DFT results

- ScGdSb in P4/nmm, no. 129, (001) facet, t_film = 8.2 Å: PBEsol+SOC electronic DOS in a window of about ±0.2 eV centered on the Fermi energy 1.747 states/eV per atom, largest atomic spin magnetic moment 6.689 Bohr magnetons, maximum on-site orbital magnetic moment (absolute value) 0.237 Bohr magnetons
- Bi6AgPt in R-3, no. 148, (11-20) facet, t_film = 10.5 Å: MGGAC electronic DOS in a window of about ±0.2 eV centered on the Fermi energy 0.469 states/eV per atom